triclinic C₃₂H₃₄N₂O₂Se₂ (P1̄, triclinic) by r2SCAN+rVV10 → volume 8.9 Å³/atom